Simulation summary

[LDA (rigid bands)] H/Si2Ge2/H slab under 1.7% compressive strain at a sheet electron density of 1.5×10¹³ cm⁻²: Stark-induced change in the band gap = -121 meV